## BaSr3Ni4Si4 in I4mm, +0.75% biaxial strain in the (100) plane
LDA results
density of states within about 0.4 eV of the Fermi energy: 0.695 states/eV per atom

## B3AlN3As in Pm
r²SCAN results
density of states within about 0.4 eV of the Fermi energy: 0.135 states/eV per atom
frequency of the highest optical mode at Γ in the computed cell: 1123 cm^-1

## AlAu2Cu9 in P-3m1
WC results
density of states within about 0.4 eV of the Fermi energy: 0.302 states/eV per atom

## Pb3C2Ge in Cm
BEEF-vdW results
density of states within about 0.4 eV of the Fermi energy: 0.215 states/eV per atom

## TaNb5N6 in P-62m
rMS-RPBEl results
density of states within about 0.4 eV of the Fermi energy: 0.203 states/eV per atom

## AsP3 in P-3m1
rVV10 results
density of states within about 0.4 eV of the Fermi energy: 0.170 states/eV per atom
frequency of the highest optical mode at Γ in the computed cell: 453.4 cm^-1
ΔH_mix from the P-3m1 end members P and As: 14.67 meV per atom

## CoIn4 in Ccce, lattice fixed to that of CoSn4
TM results
density of states within about 0.4 eV of the Fermi energy: 0.775 states/eV per atom

## MoRuCoSi3 in Pmm2
HISS results
density of states within about 0.4 eV of the Fermi energy: 0.296 states/eV per atom

## WAsO4 in Amm2
HSE12s results
density of states within about 0.4 eV of the Fermi energy: 0.316 states/eV per atom

## Cr6MnCoSn4 in I4mm
PBEsol+SOC results
remark: doubtful
density of states within about 0.4 eV of the Fermi energy: 1.071 states/eV per atom
largest single-site spin moment (m_max): 1.903 Bohr magnetons
max. abs. orbital moment on a single atom: 0.007 Bohr magnetons

## SnPtMo2S8 in P-6m2
r2SCAN+D3(BJ) results
density of states within about 0.4 eV of the Fermi energy: 0.238 states/eV per atom

## Ir6Zn3ZrAl2 in Immm
WC results
density of states within about 0.4 eV of the Fermi energy: 0.243 states/eV per atom

## WSi2 in Fddd
TASK results
density of states within about 0.4 eV of the Fermi energy: 0.237 states/eV per atom

## Sc3Ru2Rh in P-3m1
PBEsol results
density of states within about 0.4 eV of the Fermi energy: 0.625 states/eV per atom
alloy formation enthalpy from the Pm-3m parent compounds ScRh and ScRu: -23.86 meV per atom

## InAl5P3Bi3 in P3m1, lattice fixed to that of InAl5P3Sb3
vdW-DF-cx results
density of states within about 0.4 eV of the Fermi energy: 0.159 states/eV per atom

## CoAuSn4 in P4/mmm
HSE06 results
density of states within about 0.4 eV of the Fermi energy: 0.425 states/eV per atom

## 1T-TiSe2
rVV10 results
density of states within about 0.4 eV of the Fermi energy: 0.418 states/eV per atom

## Mg6Ga3Si2Ge in C2, -1.6% biaxial strain in the (001) plane
PBEsol results
density of states within about 0.4 eV of the Fermi energy: 0.224 states/eV per atom
strain energy: 4.277 meV per atom
average in-plane stress (tensile positive): -2.297 GPa

## Ga4Al3N5AsP in Cm
mTASK results
density of states within about 0.4 eV of the Fermi energy: 0.033 states/eV per atom

## VWGe4 in C2/m
optB88-vdW results
density of states within about 0.4 eV of the Fermi energy: 0.405 states/eV per atom

## Ca4GeP in P4/mmm
LDA (VWN) results
density of states within about 0.4 eV of the Fermi energy: 0.415 states/eV per atom

## Ca3Ag2Zn in P2/m
BEEF-vdW results
density of states within about 0.4 eV of the Fermi energy: 0.716 states/eV per atom

## HfTi4ZrN6 in P4/mmm
mBEEF results
density of states within about 0.4 eV of the Fermi energy: 0.380 states/eV per atom

## Zr5S2Se6Te2 in P3m1
optB88-vdW results
density of states within about 0.4 eV of the Fermi energy: 0.257 states/eV per atom

## V5MoN6 in P-62m
HSE06 results
density of states within about 0.4 eV of the Fermi energy: 0.130 states/eV per atom

## Y6InBiC2 in Fm-3m
HSE06 results
density of states within about 0.4 eV of the Fermi energy: 0.390 states/eV per atom
arithmetic mean of the Voigt and Reuss shear moduli: 65.53 GPa
E_Hill: 155.6 GPa
C11: 180.6 GPa
C12: 34.06 GPa
C44: 60.82 GPa

## Ag2Au2Al in C2/m
LDA (VWN) results
density of states within about 0.4 eV of the Fermi energy: 0.266 states/eV per atom

## Sc2Pd2AgAu in Amm2
r2SCAN-L results
density of states within about 0.4 eV of the Fermi energy: 0.532 states/eV per atom

## Hf5TiMo2Ga4 in Cm
r2SCAN+SOC results
density of states within about 0.4 eV of the Fermi energy: 0.389 states/eV per atom
alloy formation enthalpy from the Cmmm parent compounds Ti3MoGa2 and Hf3MoGa2: 19.68 meV per atom

## BeAgAuGeO4 in I-4
PBEsol results
density of states within about 0.4 eV of the Fermi energy: 0.340 states/eV per atom
frequency of the highest optical mode at Γ in the computed cell: 770.1 cm^-1

## Nb3WO8 in Pm-3m
PBEsol results
density of states within about 0.4 eV of the Fermi energy: 1.040 states/eV per atom

## Sr4PdPt3As4 in C2
rSCAN results
density of states within about 0.4 eV of the Fermi energy: 0.400 states/eV per atom